{"compound": "Co3Ni5", "space_group": "Cmmm", "method": "r2SCAN", "spectral width of the hyperbolic region [eV]": 0.00, "chroma C*": 0.0, "CIE L*": 85, "CIELAB a*": 0.00, "b* value": 0.0, "minimum plasma energy over polarizations [eV]": 6.69}